Computed values

PET-MAD-S 1.6+D3(BJ) (machine-learned potential) run on germanium carbide (space group P3m1, no. 156), at 2 GPa finished: V/N = 12 Å³/atom
WC run on RuCrSb2 (space group Pmc21), spins parallel finished: total magnetic moment per atom = 0.7 μB/atom
rev-vdW-DF2 run on W3MoSe4Te4 (space group Pm), -3% biaxial strain in the (001) plane finished: DOS within ~0.4 eV of EF = 0.314 states/eV per atom, total energy per atom referenced to zero strain = 26.06 meV atom⁻¹, mean in-plane stress σ∥ (positive = tensile) = -5.765 GPa
LDA run on Ruddlesden–Popper Sr3V2O7 (space group I4/mmm), at 4.5 GPa finished: total magnetic moment per atom = 0.0 μB/atom
PET-OMat-S (machine-learned potential) run on Fe2Ru9Au (space group P4/mmm) finished: V/N = 14 Å³/atom
GGA-PBEsol run on ZrRhGa (space group P-6m2, no. 187) finished: aggregate compressional wave velocity VP = 5.058 km/s, transverse wave speed cT in a polycrystalline solid = 2.357 km/s, Debye characteristic temperature from elastic data = 310.8 K
HSE run on diaboleite (H4Pb2CuO4Cl2) finished: lowest photon energy hν with α ≥ 10 μm⁻¹ = 6.079 eV, R at 589 nm = 8.418 %, real refractive index (589 nm) = 1.817, k (589 nm) = 0.000, real refractive index (193 nm) = 2.143, k (193 nm) = 0.278; vs experiment: refractive index = 1.98 (diaboleite, single crystal)
GGA-PBEsol run on CoIr2In3 (space group P-3m1, no. 164) finished: minimum optical phonon frequency ω_min at the Γ point (imaginary modes negative) = 85.72 cm⁻¹
vdW-DF run on Cd3ZnS4 (space group C2/m) finished: calculated E_gap = 0.2 eV
PBEsol+U run on Na2CuF4 (space group P21/c) finished: total magnetic moment per atom = 0.1 μB/atom
PBEsol+DMFT run on Ni3Pt4Cu (space group P4/mmm, no. 123), at 2.5 GPa finished: largest long-lived d-shell local moment in the paramagnetic state = 0.330 μ_B, instantaneous d-shell moment (maximum over sites) = 1.060 μ_B, quasiparticle mass enhancement 1/Z = 1.519
PET-OMat-S (machine-learned potential) run on YPt2Ge2 (space group I4/mmm) finished: highest Γ-point phonon frequency of the simulation cell = 263.6 cm⁻¹
GW (G0W0 from PBE) run on marcasite-type FeSe2 (space group Pnnm) finished: calculated E_gap = 0.7 eV; vs experiment: band gap = 0.9 eV
GGA-PBEsol run on Pb4MgSe2Te3 (space group I4mm, no. 107) finished: E_form = -0.5 eV atom⁻¹
PBEsol+DMFT run on PtCoAl (space group P-62m, no. 189) finished: largest long-lived d-shell local moment in the paramagnetic state = 0.761 μ_B, instantaneous d-shell moment (maximum over sites) = 1.477 μ_B, quasiparticle mass enhancement 1/Z = 2.703
LDA run on InScCl6 (space group C2, no. 5) finished: E_form = -1.8 eV atom⁻¹